MS0 gives neutral O in an interstitial position (O_{i}) in cubic MnCr2Se4 [Fd-3m, #227] (28-site supercell) a net spin magnetic moment per cell of 44 Bohr magnetons and a maximum spin magnetic moment on a single atom of 4.389 Bohr magnetons.

r2SCAN gives a neutral In vacancy in Mg3ZnIn2 [P4/mmm] (24-atom cell) an average outward relaxation of the first-neighbor shell around the defect of -0.030 Å and a maximum host-atom displacement Δr_max of 0.072 Å.

HSE06 predicts that the (100) facet of tetragonal EuFCl [P4/nmm, #129] (6.0-Å-thick slab) has a maximum spin magnetic moment on a single atom of 6.735 Bohr magnetons.

PBEsol gives rhombohedral Cd5HgSbSe5 [R3, #146] (middle pair) a theoretical ε(lowest unoccupied) − ε(highest occupied) of 0.000 eV.

PET-MAD-S 1.6 (machine-learned potential) gives orthorhombic CaMg5Cu2 [Immm, #71] (remark: without LO-TO splitting) an ω_max(Γ) of 288 cm-1.

PBEsol predicts that tetragonal Mg2FePd9 [P4/mmm, #123] has a DOS within ~0.4 eV of EF of 0.870 states/eV per atom, a spin polarisation near the Fermi level of -12.89 % and a maximum spin magnetic moment on a single atom of 3.219 Bohr magnetons.

DD-r²SCANH predicts that monoclinic K2HgSeTe [P2_1/m, #11] has a theoretical largest Eg near the Fermi energy of 2.058 eV and a theoretical ε(lowest unoccupied) − ε(highest occupied) of 2.058 eV.

PET-OMat-S (machine-learned potential) predicts that monoclinic CuHg2AlTe3Se [Pc, #7] has a bulk modulus B of 42 GPa.

LDA predicts that the (100) facet of tetragonal ScPd2Cu [I4/mmm, #139] (10.1-Å-thick slab) has a DOS within ~0.2 eV of EF of 0.451 states/eV per atom.

HSE06 predicts that monoclinic Ag3ScAl2O6 [C2/m, #12] (remark: doubtful: it includes the strain energy of another functional's geometry) has an E_mix (ref. AgAlO2 and AgScO2, both R-3m) of 27.81 meV per atom.

HSE06 gives a neutral In-site vacancy (V_{In}) in monoclinic InGa3AsSb3 [Cm, #8] (32-site supercell) a DOS within ~0.4 eV of EF of 0.325 states/eV per atom.

MACE-MPA-0 (machine-learned potential) gives monoclinic Fe3Pt4Ni2 [C2/m, #12] a V/N of 13.6 A^3/atom.

HSE06 gives Ba3Sr2Ca [Cmmm] a DOS within ~0.4 eV of EF of 1.274 states/eV per atom.

r²SCAN+D3(BJ)-ATM predicts that tetragonal HfTiNbPd [P4mm, #99] has a DOS within ~0.2 eV of EF of 0.831 states/eV per atom and an average electron speed at the Fermi level of 4.026 10⁵ m/s.

TASK predicts that the (110) facet of cubic LaAuSn [F-43m, #216] (4.9-Å-thick slab) has an E_vac − E_VBM of 2.86 eV.

HSE12s predicts that monoclinic Au6Ag5Ge [C2/m, #12] has a theoretical bandgap of 0.00 eV.